Relaxed structures from a DFT study of Al(N(CH3)2)2(dmap) adsorbed on Al-terminated NiAl(100)

They can include metastable forms and reference structures, such as a clean host or a free molecule. Learned potentials proposed many of the starting structures, and made any amorphous part.

A slab (Al73C9H24N3Ni54O), relaxed in rev-vdW-DF2 with the first 72 atoms held:
164
Lattice="12.2214 0 0 0 12.2214 0 0 0 27.5" pbc="T T F"
Al 2.037 0 6
Al 6.111 0 6
Al 10.184 0 6
Al 0 2.037 6
Al 4.074 2.037 6
Al 8.148 2.037 6
Al 2.037 4.074 6
Al 6.111 4.074 6
Al 10.184 4.074 6
Al 0 6.111 6
Al 4.074 6.111 6
Al 8.148 6.111 6
Al 2.037 8.148 6
Al 6.111 8.148 6
Al 10.184 8.148 6
Al 0 10.184 6
Al 4.074 10.184 6
Al 8.148 10.184 6
Ni 0 0 7.44
Ni 4.074 0 7.44
Ni 8.148 0 7.44
Ni 2.037 2.037 7.44
Ni 6.111 2.037 7.44
Ni 10.184 2.037 7.44
Ni 0 4.074 7.44
Ni 4.074 4.074 7.44
Ni 8.148 4.074 7.44
Ni 2.037 6.111 7.44
Ni 6.111 6.111 7.44
Ni 10.184 6.111 7.44
Ni 0 8.148 7.44
Ni 4.074 8.148 7.44
Ni 8.148 8.148 7.44
Ni 2.037 10.184 7.44
Ni 6.111 10.184 7.44
Ni 10.184 10.184 7.44
Al 2.037 0 8.881
Al 6.111 0 8.881
Al 10.184 0 8.881
Al 0 2.037 8.881
Al 4.074 2.037 8.881
Al 8.148 2.037 8.881
Al 2.037 4.074 8.881
Al 6.111 4.074 8.881
Al 10.184 4.074 8.881
Al 0 6.111 8.881
Al 4.074 6.111 8.881
Al 8.148 6.111 8.881
Al 2.037 8.148 8.881
Al 6.111 8.148 8.881
Al 10.184 8.148 8.881
Al 0 10.184 8.881
Al 4.074 10.184 8.881
Al 8.148 10.184 8.881
Ni 0 0 10.321
Ni 4.074 0 10.321
Ni 8.148 0 10.321
Ni 2.037 2.037 10.321
Ni 6.111 2.037 10.321
Ni 10.184 2.037 10.321
Ni 0 4.074 10.321
Ni 4.074 4.074 10.321
Ni 8.148 4.074 10.321
Ni 2.037 6.111 10.321
Ni 6.111 6.111 10.321
Ni 10.184 6.111 10.321
Ni 0 8.148 10.321
Ni 4.074 8.148 10.321
Ni 8.148 8.148 10.321
Ni 2.037 10.184 10.321
Ni 6.111 10.184 10.321
Ni 10.184 10.184 10.321
Al 4.075 6.118 11.745
Al 2.042 8.128 11.745
Al 10.189 8.153 11.749
Al 0.011 10.198 11.749
Al 2.061 0.013 11.783
Al 6.11 0.009 11.815
Al 10.167 0.009 11.798
Al 4.076 2.014 11.808
Al 8.129 2.032 11.805
Al 12.209 2.056 11.783
Al 6.117 4.047 11.78
Al 2.012 4.064 11.778
Al 10.174 4.074 11.776
Al 0.01 6.098 11.769
Al 8.148 6.083 11.773
Al 6.113 8.172 11.772
Al 4.103 10.199 11.783
Al 8.132 10.194 11.781
Ni 4.057 4.103 13.104
Ni 2.039 10.123 13.124
Ni 0.006 0.066 13.244
Ni 2.05 6.133 13.237
Ni 6.106 6.134 13.209
Ni 10.213 6.18 13.181
Ni 4.079 8.107 13.206
Ni 8.143 8.111 13.199
Ni 0.027 8.152 13.227
Ni 10.23 10.153 13.164
Ni 8.103 0.026 13.334
Ni 1.936 2.037 13.339
Ni 10.168 2.03 13.292
Ni 8.076 4.016 13.321
Ni 0.013 4.067 13.325
Ni 4.155 0.007 13.38
Ni 6.12 10.212 13.366
Ni 6.151 1.996 13.466
Al 10.149 4.168 14.511
Al 4.003 2.126 14.601
Al 2.09 4.116 14.632
Al 6.017 4.126 14.616
Al 0.002 6.139 14.615
Al 4.079 6.088 14.639
Al 8.162 6.111 14.615
Al 6.117 8.129 14.633
Al 2.054 8.157 14.638
Al 10.196 8.167 14.642
Al 4.018 10.108 14.587
Al 8.217 10.127 14.575
Al 0.049 10.191 14.596
Al 2.04 12.136 14.552
Al 10.209 12.068 14.63
Al 8.234 2.035 14.772
Al 12.132 2.067 14.772
Al 6.13 12.196 14.819
O 8.61 1.845 16.64
N 11.857 2.059 16.79
H 5.761 2.2 16.847
Al 10.253 0.868 16.897
N 6.054 0.117 17.03
H 10.841 3.927 17.006
H 0.838 0.325 17.112
H 3.952 0.463 17.069
H 4.429 10.965 17.119
H 1.697 1.885 17.324
H 0.378 4.016 17.273
H 8.016 11.557 17.337
C 11.705 3.385 17.43
H 6.694 10.354 17.358
C 0.742 1.356 17.493
C 6.287 1.516 17.535
H 7.275 4.095 17.476
C 4.682 11.973 17.48
C 6.986 11.369 17.662
C 7.717 1.984 17.781
H 10.296 10.4 17.774
C 7.696 3.434 18.252
H 5.789 1.597 18.519
H 11.546 3.272 18.517
H 8.717 3.776 18.471
N 10.213 0.134 18.569
H 0.545 1.304 18.577
H 8.155 1.348 18.566
H 4.64 11.988 18.584
C 10.335 10.92 18.746
H 6.932 11.45 18.763
H 7.093 3.541 19.166
H 11.293 10.639 19.233
H 9.521 10.51 19.384
H 10.17 1.918 19.707
C 10.278 0.829 19.835
H 11.239 0.654 20.368
H 9.475 0.5 20.533

A slab (Al73C9H24N3Ni54O), relaxed in rev-vdW-DF2 with the first 72 atoms held:
164
Lattice="12.2214 0 0 0 12.2214 0 0 0 27.5" pbc="T T F"
Al 2.037 0 6
Al 6.111 0 6
Al 10.184 0 6
Al 0 2.037 6
Al 4.074 2.037 6
Al 8.148 2.037 6
Al 2.037 4.074 6
Al 6.111 4.074 6
Al 10.184 4.074 6
Al 0 6.111 6
Al 4.074 6.111 6
Al 8.148 6.111 6
Al 2.037 8.148 6
Al 6.111 8.148 6
Al 10.184 8.148 6
Al 0 10.184 6
Al 4.074 10.184 6
Al 8.148 10.184 6
Ni 0 0 7.44
Ni 4.074 0 7.44
Ni 8.148 0 7.44
Ni 2.037 2.037 7.44
Ni 6.111 2.037 7.44
Ni 10.184 2.037 7.44
Ni 0 4.074 7.44
Ni 4.074 4.074 7.44
Ni 8.148 4.074 7.44
Ni 2.037 6.111 7.44
Ni 6.111 6.111 7.44
Ni 10.184 6.111 7.44
Ni 0 8.148 7.44
Ni 4.074 8.148 7.44
Ni 8.148 8.148 7.44
Ni 2.037 10.184 7.44
Ni 6.111 10.184 7.44
Ni 10.184 10.184 7.44
Al 2.037 0 8.881
Al 6.111 0 8.881
Al 10.184 0 8.881
Al 0 2.037 8.881
Al 4.074 2.037 8.881
Al 8.148 2.037 8.881
Al 2.037 4.074 8.881
Al 6.111 4.074 8.881
Al 10.184 4.074 8.881
Al 0 6.111 8.881
Al 4.074 6.111 8.881
Al 8.148 6.111 8.881
Al 2.037 8.148 8.881
Al 6.111 8.148 8.881
Al 10.184 8.148 8.881
Al 0 10.184 8.881
Al 4.074 10.184 8.881
Al 8.148 10.184 8.881
Ni 0 0 10.321
Ni 4.074 0 10.321
Ni 8.148 0 10.321
Ni 2.037 2.037 10.321
Ni 6.111 2.037 10.321
Ni 10.184 2.037 10.321
Ni 0 4.074 10.321
Ni 4.074 4.074 10.321
Ni 8.148 4.074 10.321
Ni 2.037 6.111 10.321
Ni 6.111 6.111 10.321
Ni 10.184 6.111 10.321
Ni 0 8.148 10.321
Ni 4.074 8.148 10.321
Ni 8.148 8.148 10.321
Ni 2.037 10.184 10.321
Ni 6.111 10.184 10.321
Ni 10.184 10.184 10.321
Al 4.085 2.035 11.748
Al 4.066 10.178 11.732
Al 2.014 0.004 11.754
Al 6.129 0.009 11.766
Al 10.179 0.01 11.797
Al 8.165 2.037 11.798
Al 12.204 2.048 11.799
Al 2.022 4.085 11.793
Al 6.103 4.073 11.764
Al 10.195 4.053 11.8
Al 0.022 6.106 11.784
Al 4.06 6.104 11.789
Al 8.156 6.121 11.773
Al 2.03 8.126 11.783
Al 6.122 8.135 11.77
Al 10.2 8.168 11.769
Al 8.145 10.194 11.761
Al 12.215 10.179 11.782
Ni 8.137 4.129 13.149
Ni 2.084 10.216 13.126
Ni 6.021 10.198 13.137
Ni 2.091 1.992 13.167
Ni 6.085 2.01 13.219
Ni 4.09 4.058 13.215
Ni 10.226 6.157 13.23
Ni 4.108 8.132 13.232
Ni 8.186 8.095 13.246
Ni 4.069 12.216 13.225
Ni 12.173 0.018 13.335
Ni 12.169 4.146 13.333
Ni 6.117 6.108 13.28
Ni 12.209 8.058 13.345
Ni 10.17 10.216 13.296
Ni 8.17 0.062 13.351
Ni 10.196 1.942 13.417
Ni 2.016 6.115 13.386
Al 0.098 10.158 14.537
Al 8.015 10.175 14.471
Al 4.073 2.028 14.631
Al 0.09 2.085 14.579
Al 8.09 2.139 14.644
Al 2.078 4.007 14.597
Al 6.12 4.051 14.627
Al 10.081 4.069 14.644
Al 4.093 6.09 14.646
Al 2.085 8.226 14.584
Al 6.134 8.172 14.621
Al 10.163 8.239 14.635
Al 4.068 10.18 14.638
Al 2.046 12.2 14.626
Al 6.084 12.2 14.625
Al 8.157 6.066 14.718
Al 12.207 6.082 14.78
Al 10.159 12.112 14.788
O 10.005 8.178 16.535
H 8.631 9.721 16.561
N 11.881 6.083 16.777
Al 9.863 6.253 16.806
H 11.425 10.135 16.925
H 11.684 3.974 17.027
H 0.223 8.13 16.993
N 10.152 11.812 16.999
H 12.196 0.169 17.15
H 11.012 1.512 17.247
C 9.432 9.313 17.229
H 8.03 11.659 17.217
H 8.69 1.082 17.337
H 1.12 4.593 17.268
C 0.048 4.811 17.436
H 1.502 6.959 17.407
C 11.218 0.474 17.549
H 7.597 4.718 17.528
C 0.416 7.16 17.464
C 10.493 10.413 17.451
C 8.868 0.03 17.606
H 7.993 8.12 18.325
N 9.275 5.642 18.415
C 8.029 4.906 18.524
H 12.089 4.867 18.522
H 0.141 7.219 18.533
C 8.752 8.892 18.518
H 10.731 10.474 18.53
H 11.229 0.41 18.651
H 8.922 12.161 18.706
H 8.18 3.923 19.019
H 8.258 9.764 18.972
H 7.27 5.456 19.123
H 9.481 8.497 19.24
C 9.862 5.853 19.718
H 10.787 6.447 19.658
H 10.116 4.894 20.22
H 9.17 6.39 20.404

A slab (Al73C9H24N3Ni54O), relaxed in rev-vdW-DF2 with the first 72 atoms held:
164
Lattice="12.2214 0 0 0 12.2214 0 0 0 27.5" pbc="T T F"
Al 2.037 0 6
Al 6.111 0 6
Al 10.184 0 6
Al 0 2.037 6
Al 4.074 2.037 6
Al 8.148 2.037 6
Al 2.037 4.074 6
Al 6.111 4.074 6
Al 10.184 4.074 6
Al 0 6.111 6
Al 4.074 6.111 6
Al 8.148 6.111 6
Al 2.037 8.148 6
Al 6.111 8.148 6
Al 10.184 8.148 6
Al 0 10.184 6
Al 4.074 10.184 6
Al 8.148 10.184 6
Ni 0 0 7.44
Ni 4.074 0 7.44
Ni 8.148 0 7.44
Ni 2.037 2.037 7.44
Ni 6.111 2.037 7.44
Ni 10.184 2.037 7.44
Ni 0 4.074 7.44
Ni 4.074 4.074 7.44
Ni 8.148 4.074 7.44
Ni 2.037 6.111 7.44
Ni 6.111 6.111 7.44
Ni 10.184 6.111 7.44
Ni 0 8.148 7.44
Ni 4.074 8.148 7.44
Ni 8.148 8.148 7.44
Ni 2.037 10.184 7.44
Ni 6.111 10.184 7.44
Ni 10.184 10.184 7.44
Al 2.037 0 8.881
Al 6.111 0 8.881
Al 10.184 0 8.881
Al 0 2.037 8.881
Al 4.074 2.037 8.881
Al 8.148 2.037 8.881
Al 2.037 4.074 8.881
Al 6.111 4.074 8.881
Al 10.184 4.074 8.881
Al 0 6.111 8.881
Al 4.074 6.111 8.881
Al 8.148 6.111 8.881
Al 2.037 8.148 8.881
Al 6.111 8.148 8.881
Al 10.184 8.148 8.881
Al 0 10.184 8.881
Al 4.074 10.184 8.881
Al 8.148 10.184 8.881
Ni 0 0 10.321
Ni 4.074 0 10.321
Ni 8.148 0 10.321
Ni 2.037 2.037 10.321
Ni 6.111 2.037 10.321
Ni 10.184 2.037 10.321
Ni 0 4.074 10.321
Ni 4.074 4.074 10.321
Ni 8.148 4.074 10.321
Ni 2.037 6.111 10.321
Ni 6.111 6.111 10.321
Ni 10.184 6.111 10.321
Ni 0 8.148 10.321
Ni 4.074 8.148 10.321
Ni 8.148 8.148 10.321
Ni 2.037 10.184 10.321
Ni 6.111 10.184 10.321
Ni 10.184 10.184 10.321
Al 10.187 0.001 11.74
Al 6.104 12.205 11.748
Al 2.035 0.014 11.781
Al 0.019 2.043 11.786
Al 4.061 2.038 11.782
Al 8.15 2.061 11.766
Al 2.052 4.08 11.782
Al 6.101 4.084 11.793
Al 10.178 4.088 11.777
Al 0.001 6.128 11.784
Al 4.082 6.094 11.792
Al 8.15 6.114 11.799
Al 2.018 8.126 11.78
Al 6.129 8.126 11.78
Al 10.183 8.147 11.785
Al 0.003 10.177 11.781
Al 4.07 10.193 11.75
Al 8.14 10.16 11.767
Ni 10.194 2.008 13.128
Ni 4.07 8.171 13.098
Ni 6.149 1.976 13.166
Ni 0.05 4.114 13.204
Ni 2.035 10.192 13.224
Ni 6.106 10.188 13.229
Ni 10.171 10.259 13.166
Ni 4.087 12.168 13.239
Ni 8.131 12.211 13.187
Ni 12.215 0.012 13.277
Ni 2 2.058 13.332
Ni 4.013 4.088 13.31
Ni 8.114 4.127 13.347
Ni 10.175 6.098 13.316
Ni 0.042 8.119 13.323
Ni 8.099 8.124 13.339
Ni 2.011 6.068 13.406
Ni 6.211 6.093 13.389
Al 10.187 8.258 14.529
Al 10.15 0.024 14.631
Al 4.124 1.976 14.559
Al 8.171 2.009 14.624
Al 6.053 3.97 14.587
Al 10.193 3.954 14.561
Al 4.117 6.191 14.585
Al 2.104 8.176 14.636
Al 6.023 8.188 14.632
Al 4.068 10.145 14.645
Al 8.157 10.21 14.617
Al 12.202 10.195 14.633
Al 2.044 12.209 14.614
Al 6.126 12.211 14.632
Al 12.13 2.049 14.708
Al 12.159 6.098 14.68
Al 2.065 4.026 14.754
Al 8.235 6.142 14.795
O 11.818 5.636 16.503
H 10.584 7.268 16.629
Al 12.146 3.751 16.789
N 1.891 3.987 16.779
H 2.061 1.874 17.022
H 2.014 6.103 17.042
N 8.302 6.173 17.015
H 6.247 5.669 17.147
H 3.595 2.772 17.237
H 7.369 4.267 17.167
H 9.662 4.586 17.166
H 8.828 8.236 17.225
H 3.545 5.227 17.304
C 10.861 6.405 17.278
H 7.087 7.894 17.251
C 2.503 2.798 17.421
H 10.034 2.022 17.519
C 2.448 5.183 17.45
C 7.211 5.297 17.522
C 9.578 5.605 17.575
C 8.07 7.526 17.582
H 0.197 7.553 18.234
N 11.528 3.218 18.416
C 10.406 2.303 18.518
H 2.336 2.822 18.512
H 2.257 5.147 18.538
C 11.531 6.969 18.518
H 7.207 5.304 18.627
H 9.44 5.506 18.668
H 8.089 7.473 18.685
H 10.684 1.367 19.044
H 10.836 7.64 19.047
H 9.556 2.749 19.083
H 11.829 6.169 19.209
C 12.063 3.531 19.722
H 0.699 4.217 19.655
H 0.188 2.62 20.256
H 11.306 4.01 20.382

A slab (Al73C9H24N3Ni54O), relaxed in rev-vdW-DF2 with the first 72 atoms held:
164
Lattice="12.2214 0 0 0 12.2214 0 0 0 27.5" pbc="T T F"
Al 2.037 0 6
Al 6.111 0 6
Al 10.184 0 6
Al 0 2.037 6
Al 4.074 2.037 6
Al 8.148 2.037 6
Al 2.037 4.074 6
Al 6.111 4.074 6
Al 10.184 4.074 6
Al 0 6.111 6
Al 4.074 6.111 6
Al 8.148 6.111 6
Al 2.037 8.148 6
Al 6.111 8.148 6
Al 10.184 8.148 6
Al 0 10.184 6
Al 4.074 10.184 6
Al 8.148 10.184 6
Ni 0 0 7.44
Ni 4.074 0 7.44
Ni 8.148 0 7.44
Ni 2.037 2.037 7.44
Ni 6.111 2.037 7.44
Ni 10.184 2.037 7.44
Ni 0 4.074 7.44
Ni 4.074 4.074 7.44
Ni 8.148 4.074 7.44
Ni 2.037 6.111 7.44
Ni 6.111 6.111 7.44
Ni 10.184 6.111 7.44
Ni 0 8.148 7.44
Ni 4.074 8.148 7.44
Ni 8.148 8.148 7.44
Ni 2.037 10.184 7.44
Ni 6.111 10.184 7.44
Ni 10.184 10.184 7.44
Al 2.037 0 8.881
Al 6.111 0 8.881
Al 10.184 0 8.881
Al 0 2.037 8.881
Al 4.074 2.037 8.881
Al 8.148 2.037 8.881
Al 2.037 4.074 8.881
Al 6.111 4.074 8.881
Al 10.184 4.074 8.881
Al 0 6.111 8.881
Al 4.074 6.111 8.881
Al 8.148 6.111 8.881
Al 2.037 8.148 8.881
Al 6.111 8.148 8.881
Al 10.184 8.148 8.881
Al 0 10.184 8.881
Al 4.074 10.184 8.881
Al 8.148 10.184 8.881
Ni 0 0 10.321
Ni 4.074 0 10.321
Ni 8.148 0 10.321
Ni 2.037 2.037 10.321
Ni 6.111 2.037 10.321
Ni 10.184 2.037 10.321
Ni 0 4.074 10.321
Ni 4.074 4.074 10.321
Ni 8.148 4.074 10.321
Ni 2.037 6.111 10.321
Ni 6.111 6.111 10.321
Ni 10.184 6.111 10.321
Ni 0 8.148 10.321
Ni 4.074 8.148 10.321
Ni 8.148 8.148 10.321
Ni 2.037 10.184 10.321
Ni 6.111 10.184 10.321
Ni 10.184 10.184 10.321
Al 6.101 4.071 11.745
Al 4.067 6.102 11.742
Al 6.128 0.001 11.758
Al 8.147 2.026 11.764
Al 12.219 2.014 11.767
Al 4.076 2.062 11.752
Al 2.035 4.077 11.753
Al 10.191 4.085 11.782
Al 12.206 6.118 11.791
Al 8.164 6.151 11.784
Al 10.181 8.15 11.841
Al 2.012 8.155 11.778
Al 6.152 8.161 11.777
Al 4.082 10.185 11.761
Al 8.175 10.177 11.828
Al 12.206 10.162 11.809
Al 2.008 12.214 11.76
Al 10.175 12.179 11.827
Ni 4.047 0.034 13.106
Ni 8.133 4.087 13.15
Ni 6.063 6.078 13.142
Ni 10.197 2.018 13.214
Ni 2.051 2.08 13.172
Ni 6.09 2.097 13.225
Ni 0.004 4.006 13.232
Ni 2.076 6.083 13.168
Ni 4.087 8.137 13.152
Ni 8.148 0.007 13.302
Ni 4.075 4.083 13.283
Ni 2.06 10.194 13.302
Ni 6.141 10.18 13.3
Ni 12.19 12.173 13.258
Ni 10.171 6.103 13.373
Ni 12.2 8.165 13.389
Ni 8.203 8.235 13.471
Ni 10.205 10.122 13.489
Al 6.015 0.071 14.517
Al 2.087 0.086 14.574
Al 0.021 1.987 14.647
Al 4.054 2.03 14.639
Al 8.146 2.092 14.582
Al 10.168 4.025 14.644
Al 2.034 4.066 14.638
Al 6.125 4.099 14.647
Al 0.077 6.037 14.57
Al 4.074 6.128 14.649
Al 8.058 6.066 14.57
Al 2.102 8.088 14.586
Al 6.059 8.078 14.566
Al 4.099 10.214 14.581
Al 0.125 10.226 14.71
Al 10.19 0.044 14.768
Al 10.222 8.06 14.811
Al 8.063 10.298 14.783
O 12.088 10.315 16.566
Al 10.14 10.318 16.739
N 8.047 10.497 16.832
H 8.453 0.375 16.894
H 8.238 7.586 16.921
N 10.264 8.264 16.856
H 2.644 10.408 16.946
H 6.718 12.175 16.9
H 6.885 8.688 17.028
H 0.179 8.16 17.064
H 11.55 6.604 17.211
C 7.721 11.869 17.272
H 9.429 6.397 17.441
C 11.496 7.684 17.449
H 6.027 10.171 17.414
H 0.776 11.976 17.401
C 9.173 7.471 17.472
C 7.007 9.669 17.501
C 0.642 10.899 17.632
H 11.05 0.799 17.828
C 2.007 10.26 17.829
H 1.929 9.18 18.023
H 7.666 11.928 18.375
H 9.012 7.75 18.531
H 11.472 7.765 18.554
H 7.227 9.523 18.574
C 10.571 0.385 18.727
H 9.533 0.724 18.748
H 2.511 10.738 18.685
N 10.627 11.117 18.691
C 12.041 10.706 18.895
H 12.048 9.641 19.163
H 11.09 0.748 19.632
H 8.768 10.872 19.684
H 0.255 11.276 19.736
H 9.863 9.464 19.773
C 9.812 10.56 19.796
H 10.189 10.917 20.77
